DFT results

When MnCo$_{4}$Al$_{5}$ (space group P4/mmm) is calculated with PBEsol+DMFT, the theoretical energy gap is 0.00 eV.
When NbCo$_{3}$NiAg (space group R3m) (P = 6 GPa) is calculated with LDA, the theoretical energy gap is 0.00 eV.
When ZrS2O6 (space group P-3m1) (on the lattice of ZrSe2O6) is calculated with evGW@r2SCAN, the theoretical energy gap is 6.22 eV.
When ordered Ba$_{1.5}$Sr$_{0.5}$MgSi$_{2}$O$_{7}$ (space group Cm) (+2% [010] uniaxial strain) is calculated with HSE06, the theoretical energy gap is 6.18 eV.
When MnNbZn4 (space group F-43m) is calculated with PBEsol, the theoretical energy gap is 0.00 eV.
We ran PBEsol+DMFT on Nd$_{2}$MnReSn$_{2}$ (space group P-4m2) (P = 3 GPa) (remark: 4f levels left out) and found that its theoretical energy gap is 0.00 eV.
When CaAu$_{2}$GeS$_{2}$Se$_{2}$ (space group C2) (ε$_{biax}$ = +2.4% in the (100) plane) is calculated with HSE06+D3, the theoretical energy gap is 1.77 eV.
When Pd$_{5}$NiGe$_{4}$ (space group Pm) (-1.5% [100] uniaxial strain) is calculated with LDA, the theoretical energy gap is 0.00 eV.
When ZnSnGePAs (space group P1) (biaxially strained by +2% in the (001) plane, cell otherwise fixed) is calculated with HSE06, the theoretical energy gap is 0.44 eV.
We ran r2SCAN0 on Ga$_{4}$AlBAs$_{6}$ (space group P3m1) (ε$_{biax}$ = +1% in the (11-20) plane) and found that its theoretical energy gap is 1.46 eV.
When WSi (space group P2$_{1}$3) (cell parameters taken from CrSi) is calculated with MS2, the theoretical energy gap is 0.00 eV.
We ran HSE06 on Pt$_{4}$GeSe$_{5}$ (space group R-3m) and found that its theoretical energy gap is 0.00 eV.
When Ga$_{6}$AlP$_{3}$As$_{4}$ (space group Imm2) is calculated with HSE06, the theoretical energy gap is 2.06 eV.
When ordered ScSn$_{0.75}$Ge$_{0.25}$ (space group Pmm2) (cell parameters taken from Sc$_{4}$Ga$_{3}$Ge) is calculated with PBEsol, the theoretical energy gap is 0.00 eV.
When NbAlMo6 (space group P4/mmm) (+3% biaxial strain in the (001) plane) is calculated with SCAN, the theoretical energy gap is 0.00 eV.
When Ta2O5 (phase not stated) is measured, the band gap is 4.0 eV. We ran HSE06 on B-Ta$_{2}$O$_{5}$ and found that its theoretical energy gap is 4.66 eV.
We ran PBEsol+DMFT on Ta$_{5}$Ru (space group C2/m) and found that its theoretical energy gap is 0.00 eV.
When Y$_{2}$GeBr$_{2}$ (space group P-3m1) (cell parameters taken from La$_{2}$GeBr$_{2}$) is calculated with HSE06+D3(BJ), the theoretical energy gap is 1.08 eV.
When ZrHg$_{2}$Sb (space group I-4m2) (ε$_{biax}$ = -0.8% in the (001) plane) is calculated with HSE06, the theoretical energy gap is 0.00 eV.
When TiPt$_{2}$Si$_{6}$ (space group P-3m1) (cell parameters taken from TiNi$_{2}$Si$_{6}$) is calculated with vdW-DF-C09, the theoretical energy gap is 0.00 eV.
We ran LDA on InB$_{3}$N$_{2}$P$_{2}$ (space group Pmm2) (ε$_{biax}$ = +1.5% in the (010) plane) (remark: doubtful: the gap is so narrow that the bands may be crossed or inverted) and found that its theoretical energy gap is 0.03 eV.
We ran HSE12s on Ba2TaO4 (space group I4/mmm) and found that its theoretical energy gap is 0.00 eV.
When BaZnCd$_{6}$ (space group P4/mmm) (ε$_{biax}$ = +2% in the (110) plane) is calculated with HSE06, the theoretical energy gap is 0.00 eV.
When MnFeCoNi$_{5}$ (space group Amm2) is calculated with r2SCAN+rVV10, the theoretical energy gap is 0.00 eV.
We ran LDA on MnIr$_{2}$Ge (space group Fm-3m) and found that its theoretical energy gap is 0.00 eV.
We ran HSE06 on HfIrSn (space group F-43m) and found that its theoretical energy gap is 0.00 eV.
We ran PBEsol+DMFT on Fe$_{5}$Pb (space group P-3m1) (cell parameters taken from Fe$_{5}$Ge) and found that its theoretical energy gap is 0.00 eV.
As measured, IrS2 (Pnma) has an optical gap of 0.9 eV (298 K). We ran SCAN on IrS$_{2}$ (space group P4$_{2}$/mnm) and found that its theoretical energy gap is 0.00 eV.
We ran PBEsol on SbIn3S4Te2 (space group Cm) (+1.6% uniaxial strain along [001], other dimensions held) and found that its theoretical energy gap is 1.42 eV.
We ran DSH on ordered TiSi$_{0.5}$Ge$_{0.5}$O$_{4}$ (space group I-4m2) (cell parameters taken from Hf$_{2}$SiGeO$_{8}$) and found that its theoretical energy gap is 4.70 eV.
When Sc$_{2}$Ge$_{2}$Se$_{7}$ (space group C2/m) is calculated with vdW-DF, the theoretical energy gap is 0.00 eV.
When Ti$_{5}$Co$_{4}$Al (space group P4/mmm) is calculated with mBEEF, the theoretical energy gap is 0.00 eV.